{"compound": "C6H6O4", "space_group": "P21", "system": "pressurized to 2 GPa", "method": "r2SCANh", "computed E_gap [eV]": 4.24}